Calculated properties

Pd5AgAu3In (P4/nmm), (115) surface; r²SCAN; surface energy: 1.18 J/m²
Pd6AuAl (I4_1/amd, no. 141); r²SCAN; formation energy: -0.35 eV per atom
(11-24)-oriented BaCuGe surface (P6_3/mmc, no. 194); r²SCAN; surface energy: 0.74 J/m²
zinc-blende BSb; r²SCAN; volume: 18.1 Å³ per atom
Mg3Te2Se (Cc, no. 9); HSEsol; computed least direct gap: 3.13 eV; computed band gap with spin-orbit coupling: 2.90 eV; density: 3.70 g/cm³; energy above competing phases: 20 meV/atom
zircon-type ScVO4 (I41/amd), (100) surface; r²SCAN; ionization energy: 7.88 eV
WZ GaAs; r²SCAN; density: 5.28 g/cm³; cohesive energy: 3.30 eV/atom; vs experiment: GaAs (zincblende, F-43m): density 5.32 g/cm³ (300 K), cohesive energy 155 kcal/mol
Y6Zr3O13Cl2F2 (R-3m); r2SCAN+rVV10; volume: 13.8 Å³ per atom
ThTe2 (Pnma, no. 62); r²SCAN; volume: 32.0 Å³ per atom
Ca2SnGeTe4 (R-3m, no. 166); r²SCAN; bulk modulus: 43 GPa
LiScTi2N4 (Ccc2); HSE06; magnetic moment: 0.00 μB per atom
Cs16Ag7Bi8IrBr48 (I4/m, no. 87); HSEsol; computed band gap: 0.84 eV